Calculated properties

## monoclinic ZrO2 (space group P21/c), vacancy of O next to interstitial H, charge -2, spin 1/2, on the O site with 4 Zr at a mean 2.21 Å, about C1 symmetry, nucleus: Zr with 6 O at 2.11 to 2.29 Å, with the most spin
PBEsol on HSE06 geometries results
remark: hardly checked against measurements for such a metal; the orbital term is left out, and may be large; the isotropic part lacks core polarization
axial ⁹¹Zr hyperfine coupling b (A∥ = a + 2b): 6.78 MHz